Simulation summary

crystal, case, theory, remark, "E(q = +1, R_eq of q = 0) − E(q = +1, R_eq of q = +1) [eV]", "E(q = 0, R_eq of q = +1) − E(q = 0, R_eq of q = 0) [eV]"
aluminum nitride, "substitutional phosphorus impurity at the aluminum site, spin state with total moment 1 μB for defect charge +1 and 0 μB for defect charge 0, metastable form of the defect at charge 0", hybrid DFT (HSE06), one charge is never the lowest (negative U); such values missed their lab check, 2.09, 2.19